Calculated properties

When Sr2TiSnO6 [I4/m] is calculated with PBEsol+U+D3(BJ)-ATM (remark: doubtful: the cell and its end members may not have kept one structure), the formation energy referenced to the I4/mcm phases of SrTiO3 and SrSnO3 is 3.647 meV/atom.